compound; symmetry; case; method; remark; result
SbS2; #12; 2D form, 2 layers; TM; -; EA 3.48 eV
Ba5Co5O14; #164; point defect La_{Ba} (6-fold site), 1 in 5; DFT-PBEsol; -; theoretical energy gap between occupied and unoccupied states 0.000 eV
Nb2Mo2S7Se; #156; point defect Vac_{S}^0 (site 7 of 7), 36-atom cell, from the pure elements; PET-OMAD-S (machine-learned potential); doubtful: it includes the strain energy of another functional's geometry; formation enthalpy 2.75 eV
La2YScO6; R3; Ba substituting for La (site 2 of 2), 1 in 6; optPBE-vdW; doubtful: it includes the strain energy of another functional's geometry; substitution energy 3.96 eV
Nb6Zn7; #166; point defect Ta_{Nb} (15-fold site), 1 in 24; DFT-HSE06; -; substitution energy -0.02 eV
Ni3In; P63/mmc; As substituting for Ni, 1 in 18; HISS; -; "DOS within ~0.4 eV of EF 0.255 states/eV per atom; spin polarisation near the Fermi level -6.69 %; largest local spin magnetic moment μ_spin 0.909 μ_B"
NaAg2Tl3S6; C2/m; -; PBEsol+D3(BJ); -; DOS within ~0.4 eV of EF 0.314 states/eV per atom
Sr2CaPbSe4; #10; point defect Pb_{Ca}^0, 32-atom cell; vdW-DF-cx; -; "theoretical max. energy gap near EF 2.102 eV; theoretical energy gap between occupied and unoccupied states 2.102 eV"